Computed values

1. Zr4CuAs(101) slab [P4/mcc], 8.3-Å-thick slab: r2SCAN average distance from each atom to its closest neighbor 2.712 Å, distance between the top and bottom atomic planes of the slab 6.904 Å, separation of the closest pair of atoms 2.590 Å
2. HfZr2SiC4(11-20) slab [P3m1], 3.4-Å-thick slab: PBEsol conduction band minimum below the vacuum level 2.78 eV
3. BaCa2Zn2Ga2 [R-3m], neutral V(Ga), pure-element reservoirs, 28-atom supercell: r2SCAN formation energy E_f 1.63 eV
4. TaSnS3Se [P3m1], neutral V(S) (site 1 of 3), 24-site supercell: r²SCAN+D3(BJ) mean radial displacement of the defect's first coordination shell (positive outward) 0.407 Å, maximum displacement of a host atom from its unrelaxed position 0.439 Å